Simulation summary

Within PBEsol, Si: the Si(001) surface with 1 B, 1 Cl and 2 H added, structure 3a66ed is found to have an energy referenced to the starting point of -3.25 eV.